Simulation summary

HSE06 (partly with r²SCAN force constants) + T-matrix and Boltzmann transport predicts that a Re(Mg) center in periclase (MgO) (-1 charge state, 1 × 10²⁰ defects per cm³, excluding phonon scattering by free carriers) (remark: the same calculation in r2SCAN missed its lab check on dopants that give free carriers; the defect's scattering is probably a little low) has a drop in κ_lat at room temperature of 39 % and an extra thermal resistivity at room temperature of 12 m K/kW.